Simulation summary

Si self-diffusion along the Σ5 (310)[001] symmetric tilt grain boundary in diamond-cubic Si, charge 0 / DD-PBE0 (remark: not checked against measurements) / formation energy of the Si self-interstitial: 2.62 eV